compound & symmetry & theory & result \\
\hline
YBi$_{3}$Se$_{6}$ & P2$_{1}$/m & r2SCAN+rVV10 & elastic constant (C46) 3.8 GPa \\
LaNiZn & C2/m & r2SCAN & elastic constant (C44) 28.8 GPa; elastic constant (C55) 16.2 GPa; elastic constant (C66) 42.1 GPa; elastic constant (C15) 3.7 GPa; elastic constant (C25) 2.7 GPa; elastic constant (C35) -16.6 GPa \\
CaZr$_{4}$Rh$_{5}$ & P4/mmm & r2SCAN & elastic constant (C11) 171 GPa; elastic constant (C12) 106 GPa; elastic constant (C13) 90.4 GPa; elastic constant (C33) 181 GPa; elastic constant (C44) 37.1 GPa; elastic constant (C66) 46.8 GPa \\
CaHf$_{2}$N$_{3}$ & P6$_{3}$/mmc & r2SCAN & elastic constant (C11) 429 GPa; elastic constant (C12) 106 GPa; elastic constant (C13) 89.9 GPa; elastic constant (C33) 420 GPa; elastic constant (C44) 125 GPa \\
Co5Pd & C2/m & r2SCAN & elastic constant (C44) 144 GPa; elastic constant (C55) 84.8 GPa; elastic constant (C66) 132 GPa; elastic constant (C15) 32.8 GPa; elastic constant (C25) -5.6 GPa; elastic constant (C35) -31.7 GPa \\
Fe2N & P-1 & r2SCAN & elastic constant (C24) -1.7 GPa; elastic constant (C25) 4.9 GPa; elastic constant (C26) 7.4 GPa; elastic constant (C34) -3.7 GPa; elastic constant (C35) 14.8 GPa; elastic constant (C36) 1.7 GPa \\
Mn$_{2}$Pd$_{2}$Au$_{3}$ & C2/m & r2SCAN & elastic constant (C11) 205 GPa; elastic constant (C12) 133 GPa; elastic constant (C13) 106 GPa; elastic constant (C22) 181 GPa; elastic constant (C23) 120 GPa; elastic constant (C33) 200 GPa \\
Y$_{2}$Au$_{4}$Zn$_{5}$ & Fmmm & r2SCAN & elastic constant (C44) 28.2 GPa; elastic constant (C55) 55.5 GPa; elastic constant (C66) 45.3 GPa \\
SrAgAsO$_{4}$ & Cmcm & r2SCAN & elastic constant (C11) 132 GPa; elastic constant (C12) 43.7 GPa; elastic constant (C13) 66.5 GPa; elastic constant (C22) 146 GPa; elastic constant (C23) 67.9 GPa; elastic constant (C33) 140 GPa \\
PuWC2 & Pnma & r2SCAN & elastic constant (C44) 137 GPa; elastic constant (C55) 164 GPa; elastic constant (C66) 142 GPa \\
CoPd$_{8}$ & I4/mmm & r2SCAN & elastic constant (C11) 288 GPa; elastic constant (C12) 104 GPa; elastic constant (C13) 156 GPa; elastic constant (C33) 231 GPa; elastic constant (C44) 93.9 GPa; elastic constant (C66) 37.3 GPa \\
TiNbAlC & P-6m2 & r2SCAN & elastic constant (C11) 337 GPa; elastic constant (C12) 90.0 GPa; elastic constant (C13) 93.9 GPa; elastic constant (C33) 294 GPa; elastic constant (C44) 133 GPa \\
Ba3Zn4Si4 & Immm & r2SCAN & elastic constant (C44) 32.6 GPa; elastic constant (C55) 46.9 GPa; elastic constant (C66) 40.5 GPa \\
AuSb2Xe2F12 & P-1 & r2SCAN+rVV10 & elastic constant (C24) 3.0 GPa; elastic constant (C25) 1.8 GPa; elastic constant (C26) 2.6 GPa; elastic constant (C34) -3.6 GPa; elastic constant (C35) -1.1 GPa; elastic constant (C36) -3.2 GPa \\
BaAl$_{2}$O$_{4}$ & P6$_{3}$22 & r2SCAN & elastic constant (C11) 146 GPa; elastic constant (C12) 65.9 GPa; elastic constant (C13) 51.0 GPa; elastic constant (C33) 225 GPa; elastic constant (C44) 28.5 GPa \\
MoRh$_{2}$Pt$_{2}$ & C2/m & r2SCAN & elastic constant (C46) 1.8 GPa \\
La$_{6}$SbAs$_{2}$Te$_{3}$ & C2/m & r2SCAN+rVV10 & elastic constant (C11) 142 GPa; elastic constant (C12) 19.8 GPa; elastic constant (C13) 25.4 GPa; elastic constant (C22) 108 GPa; elastic constant (C23) 62.1 GPa; elastic constant (C33) 101 GPa \\
ScPt4In3 & I4/mmm & r2SCAN & elastic constant (C11) 222 GPa; elastic constant (C12) 104 GPa; elastic constant (C13) 145 GPa; elastic constant (C33) 193 GPa; elastic constant (C44) 65.1 GPa; elastic constant (C66) 1.9 GPa \\
FePd$_{5}$P & P4/mmm & r2SCAN & elastic constant (C11) 257 GPa; elastic constant (C12) 173 GPa; elastic constant (C13) 130 GPa; elastic constant (C33) 277 GPa; elastic constant (C44) 66.8 GPa; elastic constant (C66) 112 GPa \\
Co(SO$_{4}$)$_{2}$ & C2/m & r2SCAN+U+rVV10 & elastic constant (C44) 8.8 GPa; elastic constant (C55) 18.8 GPa; elastic constant (C66) 8.1 GPa; elastic constant (C15) -2.5 GPa; elastic constant (C25) -1.8 GPa; elastic constant (C35) -15.9 GPa \\
BiVO(PO$_{4}$) & P-1 & r2SCAN+U & elastic constant (C44) 40.5 GPa; elastic constant (C55) 50.3 GPa; elastic constant (C66) 40.9 GPa; elastic constant (C14) 9.8 GPa; elastic constant (C15) 3.6 GPa; elastic constant (C16) 20.1 GPa \\
FeTa$_{2}$Se$_{4}$ & C2/m & r2SCAN & elastic constant (C46) -0.4 GPa \\
AgMnO$_{3}$ & Im-3 & r2SCAN+U & elastic constant (C11) 287 GPa; elastic constant (C12) 144 GPa; elastic constant (C44) 87.1 GPa \\
NaFe$_{3}$V$_{3}$O$_{12}$ & P1 & r2SCAN+U & elastic constant (C24) 2.3 GPa; elastic constant (C25) 1.6 GPa; elastic constant (C26) 0.3 GPa; elastic constant (C34) 2.6 GPa; elastic constant (C35) 2.7 GPa; elastic constant (C36) -1.0 GPa \\
MnB$_{2}$O$_{4}$ & C2/c & r2SCAN+U & elastic constant (C44) 131 GPa; elastic constant (C55) 74.6 GPa; elastic constant (C66) 25.3 GPa; elastic constant (C15) -18.6 GPa; elastic constant (C25) -32.9 GPa; elastic constant (C35) -62.6 GPa \\
TiPd$_{2}$Pt$_{3}$ & Cmmm & r2SCAN & elastic constant (C44) 104 GPa; elastic constant (C55) 115 GPa; elastic constant (C66) 125 GPa \\
Bi$_{2}$Te$_{7}$Cl$_{8}$ & P-1 & r2SCAN+rVV10 & elastic constant (C11) 44.6 GPa; elastic constant (C12) 16.8 GPa; elastic constant (C13) 13.0 GPa; elastic constant (C22) 39.2 GPa; elastic constant (C23) 14.3 GPa; elastic constant (C33) 34.7 GPa \\
Ta$_{4}$Nb$_{3}$Pt & P4/mmm & r2SCAN & elastic constant (C11) 311 GPa; elastic constant (C12) 162 GPa; elastic constant (C13) 157 GPa; elastic constant (C33) 315 GPa; elastic constant (C44) 81.5 GPa; elastic constant (C66) 87.5 GPa \\
La2Ni4Si3P & P4mm & r2SCAN & elastic constant (C11) 240 GPa; elastic constant (C12) 74.0 GPa; elastic constant (C13) 86.6 GPa; elastic constant (C33) 162 GPa; elastic constant (C44) 87.3 GPa; elastic constant (C66) 59.2 GPa \\
As$_{2}$S$_{3}$ & Pnma & r2SCAN+rVV10 & elastic constant (C11) 27.8 GPa; elastic constant (C12) 14.7 GPa; elastic constant (C13) 15.3 GPa; elastic constant (C22) 119 GPa; elastic constant (C23) 22.6 GPa; elastic constant (C33) 32.8 GPa \\
Sr$_{2}$Fe$_{2}$Ge$_{2}$N & C2/m & r2SCAN & elastic constant (C44) 47.6 GPa; elastic constant (C55) 31.7 GPa; elastic constant (C66) 47.5 GPa; elastic constant (C15) -6.1 GPa; elastic constant (C25) 7.0 GPa; elastic constant (C35) -22.4 GPa \\
CaRhGe$_{3}$ & I4mm & r2SCAN & elastic constant (C11) 135 GPa; elastic constant (C12) 61.3 GPa; elastic constant (C13) 74.9 GPa; elastic constant (C33) 152 GPa; elastic constant (C44) 31.2 GPa; elastic constant (C66) 32.3 GPa \\